Computed values

crystal	space group	system	method	remark	result
an interstitial O2 molecule in amorphous In-Ga-Zn oxide (In:Ga:Zn = 1:1:4)	-	at a site beside a void where it rests at charge 0 as a triplet O2 molecule, with O bonded to no metal, and O bonded to Zn at 2.30 Å	HISS	a learned potential made the glass; not checked against measurements, and a related check on crystals missed; one site in one model; includes a lasting rearrangement of the glass	(0/2−) transition level below the conduction band 0.97 eV; (0/1−) acceptor level below the conduction band 1.03 eV; (1−/2−) double acceptor level below the conduction band 0.90 eV
amorphous InGaZnO4	-	O atom (neighbours Ga at 1.96 Å (which has 4 O), Ga at 2.00 Å (4 O), Ga at 2.02 Å (5 O), In at 2.17 Å (5 O); 2.41 Å from the defect) at an O vacancy (charge +2; the missing O was bonded to 1 In, 2 Ga and 1 Zn; nearest metals In at 2.3 Å, Zn at 2.3 Å, Ga at 2.4 Å, Ga at 2.7 Å and Ga at 2.9 Å), 1 eV broadening, energy scale calibrated to ZnO's measured peak	r2SCAN with half a core hole	not checked against measurements; a learned potential made the glass; includes a lasting rearrangement of the glass	O K-edge XANES peak height (absolute cross section, peak 1 of 3) 1.34 Mb; absolute height of the 2nd of 3 peaks in the oxygen K-edge absorption spectrum 1.12 Mb; σ$_{peak}$ (O K-edge XAS, peak 3 of 3) 0.52 Mb
fluorinated monoclinic HfO2(-111), with 18.3 F per nm²	-	C atom (bonded to 2 H, C and S) of intact adsorbed EtSH, coverage 0.76 per nm²	r2SCAN ΔSCF on r2SCAN+rVV10 geometries	its lab check passed, but had no case like this; the surface is metastable, as it has a lower form; a bond of the surface opens	C 1s BE (vs. E$_{vac}$ of the adsorbate-free surface, one-point calibration to experiment) 291.53 eV
gaseous PdI2	-	name: palladium diiodide	CCSD(T)//ωB97X-D3(BJ)	not checked against measurements; probably a little low, as the bonds to iodine come out too short	electron affinity at the fixed neutral geometry 2.36 eV; VDE of the anion 4.23 eV
reaction Ir(CH2CHCH2)3(g) + 3/2 chd(g) → Ir(s) + 3/2 C6H6(g) + 3 CH3CHCH2(g)	-	chd: 1,3-cyclohexadiene	ωB97M-V with measured sublimation enthalpies	this method missed its lab check	reaction enthalpy ΔH at T = 298 K -2.44 eV
CH2NC(CH3)NC adsorbed on Rh(111)	-	-	rev-vdW-DF2	this method missed its lab check	formation energy taking CH$_{4}$(g), NH$_{3}$(g) and H$_{2}$(g) as reference states 4.21 eV
nickel disilicide	Fm$\bar{3}$m	suspended (111)-oriented film, 3.11 nm in thickness,, 30 atomic layers, both faces Si-terminated and cut 0.78 Å above the next Ni layer, 300 K, current along [1-21]	r2SCAN	not checked against measurements	ballistic conductance per unit width G/W 18.6 G₀/nm; ballistic electrical conductance divided by cross-section area 0.463 ×10¹⁵ S/m²; specific ballistic conductance (G/A) divided by its bulk value 0.810; conductivity relative to bulk at the same constant relaxation time 0.686
reaction Ti(N(CH3)2)2(HCl)(NH)* → Ti(N(CH3)2)2(NH)* + HCl* on N/Ti-terminated TiN(100)	-	-	rev-vdW-DF2	this method missed its lab check; only an estimate, as no saddle converged; a reactant or product has no intact minimum; further bonds break past the saddle	reaction barrier measured from the adsorbed reactant 0.23 eV
BuNH2 adsorbed on bare θ-TaN(0001), ending in Ta	-	coverage 1.12 per nm², intact	rev-vdW-DF2	the surface is metastable, as it has a lower form	shortest N_ads–Ta_surf bond distance 2.30 Å
Sc-doped polar orthorhombic HfO$_{2}$ (Pca2₁) with Sc on 12.5% of cation sites and charge-compensating vacancies on 3.12% of O sites	-	(111) film at -2% biaxial strain, one quasi-random Hf28Sc4O62 cell, single domain, axis 1 the long one and 3 along the polarization as counted from fluorite	r2SCAN	not checked against measurements	e$_{33}$ -0.86 C/m²; e$_{31}$ -0.55 C/m²; e$_{32}$ -1.22 C/m²; e$_{15}$ 0.10 C/m²; e$_{24}$ 0.62 C/m²
LiNbO3-type lithium tantalate	-	Cu substituting for Li (Cu$_\text{Li}$)	DD-RSH-CAM	this method missed its lab check on levels	full width at half maximum of the emission band at 300 K for hole capture at charge 0 0.74 eV
bixbyite In2O3	Ia-3	interstitial O, charge -1, spin 1/2, about C1 symmetry, nucleus: In with 6 O at 2.14 to 2.23 Å, 3.64 Å from the atom with the most spin	r2SCAN on HSE06 geometries	this charge is never the stable one; the isotropic part lacks core polarization	¹¹⁵In isotropic hyperfine constant -57.3 MHz; ¹¹⁵In dipolar hyperfine coupling T (A∥ = A$_{iso}$ + 2T) 1.13 MHz
amorphous Al$_{2}$O$_{3}$ with an unpassivated surface	-	reaction Al* + 3 HCl(g) + 2 CO(g) → Al vacancy holding 3 H + AlCl3(CO)2(g) at a top Al atom (originally bonded to 3 O), 1.11 nm² cell	rev-vdW-DF2//r2SCAN+rVV10	not checked against measurements; one patch of a glass that a learned potential made	energy of the overall reaction per atom removed -2.75 eV
gaseous GaC10H24NO, the monomer of Ga2(tBu)4(C2H6NO)2 (C2H6NO has SMILES CN(C)[O-])	-	from the crystal with space group P-1, 2 formula units per primitive cell	rev-vdW-DF2	-	μ 2.12 D
single interstitial Al atom in a-ZnSnO$_{3}$	-	charge +3, mean over cells' lowest sites	r2SCAN	this method missed its lab check; a learned potential made the glass	nearest-neighbour distance from Al 1.78 Å
a-SiO$_{2}$ slab with 4.1 surface OH per nm²	-	bis(2,4-dimethylpentadienyl)ruthenium adsorbed, 1.45 nm² cell	transition-state theory on HSE06-D3(BJ)//r2SCAN+rVV10	not checked against measurements; one patch of a glass that a learned potential made; the slab has a lower form	Arrhenius E$_{a}$ for molecular desorption at 250 °C 1.24 eV; log10 of the molecular desorption rate constant in s⁻¹ at 150 °C 3.2; log10 of the molecular desorption rate constant in s⁻¹ at 250 °C 6.0; log10 of the molecular desorption rate constant in s⁻¹ at 350 °C 7.9; log10 of the molecular desorption rate constant in s⁻¹ at 450 °C 9.3